1. Zn2Au2Sc3Ge2 (Cm, No. 8): GGA-PBEsol mean atomic volume 17 Å³/atom
2. C12H6Te6 (C2/c): r2SCAN+D3(BJ) crystal density 3.571 g/cm³, average nearest-neighbor distance 1.419 Å, lattice parameter along the a axis 22.88 Å, unit cell dimension c 8.305 Å, cell angle beta (conventional cell) 100.8 degrees, average first-shell bond length around the Te site 2.125 Å
3. SnZrHfS3Se3 (Cm, No. 8): r2SCAN+D3(BJ) absorption edge at α = 10 μm⁻¹ 1.729 eV, reflectivity at 589 nm 34.62 %, n at 589 nm 3.567, n at 193 nm 2.229, extinction coefficient κ (λ = 193 nm) 2.203
4. Mg2K3F7 (I4/mmm, No. 139): DD-RSH-CAM computed Eg 13.6 eV